First-principles data

an O vacancy with added H near the interface of SiO2 on the polar faces of 4H-SiC, 5.0 Å into the amorphous SiO2 from interface 1, the Si face, (0001), of 4H-SiC against SiO2; HSE06 hybrid DFT (remark: one site in one model); net spin moment (charge state -1): 0.00 μB; length of the H atom's shortest bond, to Si (charge state -1): 1.493 Å; intrinsic atomic orbital (IAO) charge of the H atom (charge state -1): -0.18 e
an O vacancy with added 2 F near the interface of Al2O3 on cation-terminated In0.5Ga0.5As(001), 0.1 Å into the In0.5Ga0.5As from interface 1, the upper cation-terminated (001) face of In0.5Ga0.5As against Al2O3; HSE06 hybrid DFT (remark: one site in one model); net spin moment (charge state 0): 0.00 μB
a Si vacancy near the interface of SiO2 on Si(001) (model 3), 0.5 Å into the Si from interface 1, at a site bonded to 4 Si; HSE06 hybrid DFT (remark: one site in one model); net spin moment (charge state -1): 1 μB; shortest distance across the vacancy, Si-Si (charge state -1): 2.50 Å; largest Hirshfeld spin of one atom, on Si (charge state -1): 0.22 μB